Formula & Space group & System & Theory & Remark & Result \\
\hline
RuFeV$_{6}$ & #200 & - & r2SCAN & - & computed E$_{g}$ 0.00 eV \\
Bi$_{2}$CeLi$_{2}$Na & #164 & - & r2SCAN+rVV10 & - & computed E$_{g}$ 0.70 eV \\
PdFeZr$_{2}$Sb$_{2}$ & #122 & 121Sb Mössbauer parameters & r2SCAN & - & isomer shift (IS) at the Sb site relative to InSb 2.58 mm/s; nuclear quadrupole coupling constant of antimony 1.53 mm/s; antimony electric field gradient (V$_{zz}$) -3.50 ×10²¹ V/m²; Sb-site field-gradient asymmetry parameter 0.84 \\
CoLaBaO$_{4}$ & #19 & - & r2SCAN+U & - & distance between the nearest cobalt and oxygen atoms 1.84 Å; distance between the nearest lanthanum and oxygen atoms 2.36 Å; distance between the nearest barium and oxygen atoms 2.64 Å \\
PtNiLa$_{3}$ & #11 & - & r2SCAN & metallic, and in good metals electrons carry most of the heat & ratio of bulk modulus to shear modulus 2.90; longitudinal wave speed c$_{L}$ 2.73 km/s; transverse speed of sound 1.33 km/s; mean sound velocity v$_{m}$ 1.49 km/s; characteristic Debye temperature Θ 148 K; minimal lattice thermal conductivity (k$_{min}$) 0.33 W m-1 K-1 \\
ScAgCaS$_{3}$ & #63 & - & r2SCAN & - & hole effective mass along the c axis 0.45 mₑ; effective hole mass parallel to a 1.2 mₑ; effective mass of holes in the b direction 2.9 mₑ \\
RuRbF$_{6}$ & #166 & - & r2SCAN & - & distance between the nearest ruthenium and fluorine atoms 1.87 Å; distance between the nearest rubidium and fluorine atoms 2.95 Å \\
AgLiSb$_{2}$Se$_{4}$ & #10 & 121Sb Mössbauer parameters & r2SCAN & - & site-averaged isomer shift δ$_{IS}$ (rel. to InSb) -7.98 mm/s \\
C7H8ClNOZn & P212121 & - & r2SCAN+rVV10 & - & average Bader volume per N atom 13.6 Å³; average Bader volume per H atom 6.6 Å³; average Bader volume per Zn atom 11.8 Å³; average Bader volume per C atom 9.8 Å³; average Bader volume per O atom 13.9 Å³; average Bader volume per Cl atom 34.6 Å³ \\
BaMoN3 & C2/m & - & r2SCAN & - & electron effective mass m* 2.50 mₑ \\
IrPdIn2 & Fm-3m & - & r2SCAN & - & 450 nm reflectance 33 %; 550 nm reflectance 47 %; 633 nm reflectance 51 %; 650 nm reflectance 51 % \\
RuYLiH$_{6}$ & #216 & - & r2SCAN + SOC & - & bandgap (r2SCAN, SOC included) 2.96 eV \\